First-principles data

tetragonal Ba2MnO4 in I4/mmm, (001) face, 13.1 Å thick film by DFT (PBEsol) (remark: not the ground state) → workfunction 2.51 eV
Sc5Rh2Au in Fmmm, neutral Sc vacancy (9-fold site), 32-atom cell by DFT (PBEsol) → mean density of states in a window of roughly ±0.4 eV centred on EF 0.911 states/eV per atom